Simulation summary

Ta1 W3(0001) slab (R-3m, No. 166), film thickness 4.6 Å | r²SCAN | electronic DOS in a window of about ±0.2 eV centered on the Fermi energy: 1.047 states/eV per atom
Mo3 Sn1(0001) slab (P6$_{3}$/mmc, No. 194), film thickness 4.7 Å | GGA-PBEsol | electronic DOS in a window of about ±0.2 eV centered on the Fermi energy: 0.799 states/eV per atom
Mg1 Pb1 (C2/m, No. 12) | LDA | electronic DOS in a window of about ±0.2 eV centered on the Fermi energy: 0.426 states/eV per atom | mean Fermi velocity ⟨v$_{F}$⟩: 9.463 10⁵ m/s
Cu1 Ru1 Ti1 W1(110) slab (P4mm, No. 99), film thickness 8.8 Å | AM05 | electronic DOS in a window of about ±0.2 eV centered on the Fermi energy: 0.859 states/eV per atom
Cu2 Hf1 P2(0001) slab (P-3m1, No. 164), film thickness 18.3 Å | WC | electronic DOS in a window of about ±0.2 eV centered on the Fermi energy: 0.151 states/eV per atom
Mn1 Mo1(010) slab (Cmmm, No. 65), film thickness 12.7 Å | GGA-PBE | electronic DOS in a window of about ±0.2 eV centered on the Fermi energy: 1.104 states/eV per atom | spin polarization ratio near the Fermi energy: 29.43 % | largest on-site spin moment: 2.143 μ_B
Pt5NiSi3 (Amm2) | r²SCAN | electronic DOS in a window of about ±0.2 eV centered on the Fermi energy: 0.204 states/eV per atom
Sb, film, in (0001) orientation,, thickness ≈ 7 Å, Sn substituted for the outermost Sb | PW91 | electronic DOS in a window of about ±0.2 eV centered on the Fermi energy: 0.783 states/eV per atom